* amorphous Si49Al26B25 oxide: r2SCAN with HSE06's shift (remark: a learned potential made the glass) computed Tauc gap 6.92 eV, refractive index at 633 nm 1.506
* non-crystalline Ta0.95Hf0.05O2.475: r²SCAN (remark: a learned potential made the glass) static dielectric constant 20.4
* non-crystalline Ba0.3Al0.28Hf0.23Sc0.19O1.465: r2SCAN with HSE06's shift (remark: a learned potential made the glass) computed Tauc gap 5.37 eV, refractive index at 633 nm 1.859
* non-crystalline BSiOxNy (B:Si = 50:50, O:N = 78:22): r2SCAN+rVV10 (remark: a learned potential made the glass) density 2.199 g/cm³, Young's modulus 66.4 GPa, mean coordination of the cations 3.46, mean bond length 1.544 Å, formation energy -2.30 eV/atom
* amorphous Co34P25Fe23Ta18: r²SCAN (remark: a learned potential made the glass) density 9.858 g/cm³, mean coordination 11.7, mean bond length 2.574 Å, formation energy -0.267 eV/atom
* non-crystalline Ti0.29Y0.29Zr0.25Si0.17O1.855: r2SCAN with HSE06's shift (remark: a learned potential made the glass) computed Tauc gap 4.55 eV, refractive index at 633 nm 2.062
* non-crystalline In0.72Ga0.18Zn0.1O1.45: r2SCAN+rVV10 (remark: a learned potential made the glass) density 6.501 g/cm³, Young's modulus 106 GPa, mean coordination of the cations 5.24, mean bond length 2.102 Å, formation energy -1.80 eV/atom
* non-crystalline As13Ge32Te55: r2SCAN with HSE06's shift (remark: a learned potential made the glass) refractive index at 1550 nm 4.423
* amorphous Al66Mg25P9 oxide: r²SCAN (remark: a learned potential made the glass) static dielectric constant 7.79
* non-crystalline Ta0.46Hf0.44Zr0.1O2.23: r²SCAN (remark: a learned potential made the glass) static dielectric constant 20.0
* non-crystalline HfLaOxNy (Hf:La = 50:50, O:N = 50:50): r²SCAN (remark: a learned potential made the glass) static dielectric constant 25.3
* non-crystalline Ge27Se10Te63: r2SCAN with HSE06's shift (remark: a learned potential made the glass; this method failed a lab check: Tauc gap, between like materials) computed Tauc gap 0.640 eV
* non-crystalline Zr0.78Ti0.15Si0.07O2: r²SCAN (remark: a learned potential made the glass) static dielectric constant 21.8
* non-crystalline La0.87Si0.13O1.565: r²SCAN (remark: a learned potential made the glass) static dielectric constant 23.5
* non-crystalline Ge25Se39Te36: r²SCAN (remark: a learned potential made the glass) static dielectric constant 13.7
* non-crystalline Sn0.64In0.26Zn0.1O1.77: r2SCAN with HSE06's shift (remark: a learned potential made the glass) refractive index at 633 nm 2.103
* non-crystalline AlHfSiOxNy (Al:Hf:Si = 38:33:29, O:N = 82:18): r2SCAN+rVV10 (remark: a learned potential made the glass) density 5.353 g/cm³, Young's modulus 136 GPa, mean coordination of the cations 4.81, mean bond length 1.902 Å, formation energy -2.91 eV/atom
* non-crystalline Ti0.42Ta0.4Si0.11Ba0.07O2.13: r2SCAN with HSE06's shift (remark: a learned potential made the glass) computed Tauc gap 4.31 eV, refractive index at 633 nm 2.109
* non-crystalline SiAlYOxNy (Si:Al:Y = 51:31:18, O:N = 63:37): r²SCAN (remark: a learned potential made the glass) formation energy -2.40 eV/atom
* amorphous Ge89Ga11 oxide: r²SCAN (remark: a learned potential made the glass) static dielectric constant 6.77
* non-crystalline Hf0.63Zr0.23Ti0.09Al0.05O1.975: r2SCAN+rVV10 (remark: a learned potential made the glass) density 7.745 g/cm³, Young's modulus 141 GPa, mean coordination of the cations 6.23, mean bond length 2.084 Å, formation energy -3.65 eV/atom
* non-crystalline Ge37S21Se42: r2SCAN+rVV10 (remark: a learned potential made the glass) density 3.877 g/cm³, Young's modulus 20.1 GPa, mean coordination 2.72, mean bond length 2.344 Å, formation energy -0.213 eV/atom
* non-crystalline Hf0.82Al0.1Mg0.08O1.87: r²SCAN (remark: a learned potential made the glass) static dielectric constant 18.8
* non-crystalline SiLaOxNy (Si:La = 76:24, O:N = 82:18): r²SCAN (remark: a learned potential made the glass) static dielectric constant 9.42
* non-crystalline Al0.63Y0.24Hf0.13O1.565: r2SCAN+rVV10 (remark: a learned potential made the glass) density 4.730 g/cm³, Young's modulus 136 GPa, mean coordination of the cations 5.29, mean bond length 2.012 Å, formation energy -3.46 eV/atom
* non-crystalline Y0.41Si0.22Lu0.21Hf0.16O1.69: r2SCAN+rVV10 (remark: a learned potential made the glass) density 6.132 g/cm³, Young's modulus 108 GPa, mean coordination of the cations 5.77, mean bond length 2.151 Å, formation energy -3.62 eV/atom
* amorphous Zn56In23Sn21 oxide: r2SCAN+rVV10 (remark: a learned potential made the glass) density 6.289 g/cm³, Young's modulus 108 GPa, mean coordination of the cations 4.91, mean bond length 2.057 Å, formation energy -1.67 eV/atom
* non-crystalline Ge13.5S19.3Se47.2Si20: r2SCAN+D3 (remark: a learned potential made the glass) formation energy -0.372 eV/atom
* non-crystalline As27Ge18Se42.9Te12.1: r2SCAN+D3 (remark: a learned potential made the glass) formation energy -0.0488 eV/atom
* non-crystalline La0.68Si0.32O1.66: r²SCAN (remark: a learned potential made the glass) static dielectric constant 18.3
* non-crystalline Sn0.42In0.29Zn0.29O1.565: r²SCAN (remark: a learned potential made the glass) static dielectric constant 14.7
* amorphous Ga27Ge16Te41Se16: r2SCAN with HSE06's shift (remark: a learned potential made the glass; this method failed a lab check: Tauc gap, between like materials) computed Tauc gap 0.974 eV